Simulation summary

At the transition-state theory on r2SCAN+rVV10 level, the reaction Hf(OtBu)4 → Hf(OtBu)3* + OtBu* (Hf(OtBu)4 = tetrakis(tert-butoxo)hafnium) at a full inhibitor layer of acetic acid (bound by AcOH → C2H3O2* + ½ H2; 7.6 per nm²), less one molecule per cell, on Ru(0001) (clean surface) (1.57 nm² surface unit cell, gas-phase pressure of 10 Pa) (remark: not checked against measurements; from a constrained structure, not a true saddle; the final products' energy is unknown; with estimated vibrations) shows a log10 of the net rate per site in s⁻¹ at 150 °C, ignoring competing reactions of -35.8, a log10 of the net rate per site in s⁻¹ at 250 °C, ignoring competing reactions of -30.0 and a log10 of the net rate per site in s⁻¹ at 350 °C, ignoring competing reactions of -26.0.